Computed values

Compound	Symmetry	Theory	Remark	Elastic stiffness coefficient c44 [GPa]	Poisson's ratio ν_H in the Hill approximation	Polycrystalline longitudinal sound velocity [km s⁻¹]	Polycrystalline shear wave velocity [km s⁻¹]	Debye temperature Θ_D from the average sound velocity [K]
Zn3CdSe3Te	R3m	PET-OMAD-S (machine-learned potential)	-	18.68	0.324	3.889	1.983	225.8
Au6PtAg	I4/mmm	EAM (force field)	-	47.96	0.413	3.348	1.290	170.8
LaAg2NaP2	P-3m1	PET-OMAD-S (machine-learned potential)	-	24.57	0.224	3.953	2.358	283.4
LiRuBi2O6	R3	SevenNet-l3i5 (machine-learned potential)	not the ground state	28.85	0.243	3.380	1.970	275.5
Ba3As2Sb	P-62m	DFT-PBEsol	-	18.78	0.310	3.287	1.725	172.1
MnPt5	P4/mmm	PET-OMat-S (machine-learned potential)	not the ground state	78.06	0.347	3.716	1.800	242.7
Co3Ca2P	R-3m	PET-OMat-S (machine-learned potential)	-	21.00	0.370	4.942	2.247	306.7
Ta5Mn4Ni	P4/mmm	DFT (r2SCAN)	-	89.76	0.319	5.250	2.706	373.0
InScO3	R-3	MACE-MPA-0 (machine-learned potential)	-	42.66	0.295	6.219	3.356	468.1
TiBi2CaO6	R3	SevenNet-l3i5 (machine-learned potential)	-	29.63	0.325	4.176	2.126	290.5
K2LiMoO3F3	R3	PET-OMat-S (machine-learned potential)	-	12.82	0.348	4.138	1.998	266.0
Ni4PdCo2Mn	P-4m2	SevenNet-l3i5 (machine-learned potential)	-	111.9	0.321	5.695	2.923	431.1